First-principles data

Within rev-vdW-DF2, the (10-10) surface of NbSi2 (space group P6422) (outer planes as cut: Nb2/Si/Si2/Nb at depths of 0.0/0.8/1.4/2.1 Å) (remark: not checked against measurements) is found to have a specific surface energy (at mid-range chemical potentials) of 3.25 J/m2, a specific surface energy (Si-poor limit) of 3.07 J/m2 and a specific surface energy (Si-rich limit) of 3.43 J/m2.